Computed values

Ni2Al3 intermetallic (P-3m1), aluminum atoms randomly occupying nickel lattice sites, 12.0 per 100 lattice sites, or 30% of the Ni sites; r2SCAN on PBEsol geometries (remark: many defects may have changed form on relaxing); density of states at the Fermi level: 0.30 states/(eV atom)
rhodium silicide (Rh2Si) (Pnma), silicon atoms randomly occupying rhodium lattice sites, 6.2 per 100 lattice sites, or 9% of the Rh sites; r2SCAN on PBEsol geometries (remark: the perfect host distorts too); density of states at the Fermi level: 0.50 states/(eV atom)
Au (Fm-3m), free-standing [100] nanowire (d = 1.56 nm), 45 atoms per repeat; RPBE on rescaled r2SCAN geometries; density of states at the Fermi level: 0.258 states/(eV atom)
Ta (Im-3m), isolated 0.48 nm thick (111) slab, 5 atomic layers; PBEsol + non-self-consistent spin-orbit coupling on rescaled r2SCAN geometries (remark: functionals differ widely on its moments); density of states at the Fermi level: 1.01 states/(eV atom)